DFT results

formula	system	method	remark	shortest nonbonded distance from adsorbate Cl to surface In [Å]	largest change in Cl-H bond length on adsorption [Å]
HCl/bixbyite-In₂O₃(111) (clean surface)	coverage 0.56 per nm², intact	r2SCAN+rVV10	at best metastable, as a reacted form is lower in r2SCAN+rVV10	3.18	0.007